Computed values

formula & symmetry & case & functional & electron affinity (EA) [eV] \\
\hline
trigonal Ga1 H1 P1 Rb1 & P3m1 & (11-20)-oriented surface, d_slab = 5.9 Å & DFT-LDA & 2.21 \\